DFT results

Q: What does DFT (LDA) give for a neutral Ni-on-Si antisite (next to 2 Co, 2 Ni, 4 Si and 2 Ti) in Ti2CoNi3Si6 (Amm2) (24-atom cell)?
A: The density of states N(E) averaged over approximately EF ± 0.4 eV is 0.485 states/eV per atom.

Task: estimate the DFT (r2SCAN) result for Ag2Mg2CO (R3m) (under -0.8% of biaxial strain in the (0001) plane (on the ordered crystal's own axes)).
Answer: density of states N(E) averaged over approximately EF ± 0.4 eV 0.276 states/eV per atom

Task: estimate the DFT-PBEsol result for O substituting for N (site 1 of 3) in Hf6CN5 (P-3m1) (1 in 15).
Answer: density of states N(E) averaged over approximately EF ± 0.4 eV 0.262 states/eV per atom

Task: estimate the DFT (r2SCAN) result for the neutral platinum self-interstitial in PtPdGeSi (Pmc2_1) (32-atom cell).
Answer: density of states N(E) averaged over approximately EF ± 0.4 eV 0.257 states/eV per atom